r²SCAN gives Sr2Pt4InGa3 (P-4m2, #115) a density of states at the Fermi energy including spin-orbit interaction of 0.44 per eV per atom.
r²SCAN+rVV10 gives CrGeTe3 (Cmc21, #36) a density of states at the Fermi energy including spin-orbit interaction of 0.36 per eV per atom.
r²SCAN gives SrPdSbO6 (P312, #149) a density of states at the Fermi energy including spin-orbit interaction of 0.58 per eV per atom.
r²SCAN+rVV10 predicts that Ag6BiBr12 (R-3, #148) has a density of states at the Fermi energy including spin-orbit interaction of 0.73 per eV per atom.
r²SCAN predicts that Co4Ir (Imma, #74) has a density of states at the Fermi energy including spin-orbit interaction of 0.68 per eV per atom and an atomization energy per atom with SOC of 4.94 eV atom⁻¹.
r²SCAN gives Ra3Al2Ge2 (Immm) a density of states at the Fermi energy including spin-orbit interaction of 0.38 per eV per atom.
r²SCAN predicts that TaPd5 (C2/m, #12) has a density of states at the Fermi energy including spin-orbit interaction of 0.68 per eV per atom.
r²SCAN predicts that UIrAl (P-62m) has a density of states at the Fermi energy including spin-orbit interaction of 0.62 per eV per atom.
r²SCAN predicts that PuNiC2 (Amm2, #38) has a density of states at the Fermi energy including spin-orbit interaction of 0.66 per eV per atom.
r²SCAN predicts that Th2CuAuAl6 (P4mm, #99) has a density of states at the Fermi energy including spin-orbit interaction of 0.37 per eV per atom.
r²SCAN gives Sr2Pd3SnGe4 (P-4m2, #115) a density of states at the Fermi energy including spin-orbit interaction of 0.34 per eV per atom.
r²SCAN gives La2Pt3InAl4 (P-4m2, #115) a density of states at the Fermi energy including spin-orbit interaction of 0.59 per eV per atom.
r²SCAN predicts that Mg5Au4Ga (P4/mmm, #123) has a density of states at the Fermi energy including spin-orbit interaction of 0.29 per eV per atom.
r²SCAN gives Hf3MoB4 (Pm) a density of states at the Fermi energy including spin-orbit interaction of 0.34 per eV per atom.
r²SCAN gives Pt8InAl2 (C2/m, #12) a density of states at the Fermi energy including spin-orbit interaction of 0.57 per eV per atom.
r²SCAN gives NiMn2Te4 (Fd-3m, #227) a density of states at the Fermi energy including spin-orbit interaction of 0.58 per eV per atom.